Calculated properties

- Cu2HgZn (Pmmm), (110) surface, 6.4 Å film: PW91 electron work function 4.64 eV
- K2TaSbO6 (P4/mmm): DFT-r2SCAN (remark: doubtful) calculated largest gap near E_F 1.429 eV, calculated HOMO-LUMO gap 1.429 eV